Computed values

Formula & System & Functional & Remark & W 4f7/2 core-level binding energy (CLBE, Fermi-level reference, aligned to one measured peak) [eV] & W 4f7/2 CLS relative to the substrate component [eV] \\
\hline
clean (110) surface of tungsten & surface W atom (bonded to H and 10 W, and to C and Hf of the adsorbate; 0.1 Å above the adsorbate-free surface's top heavy atom; one of 3 alike) beside reacted HfCp2Me2 (split into C10H10Hf (on W) and 2 × CH3 (on W)), coverage 0.88 × 10¹⁴ cm⁻² & RPBE ΔSCF on r²SCAN+rVV10 geometries & its lab check passed, but had no case like this; other products may be lower & 31.20 & -0.19 \\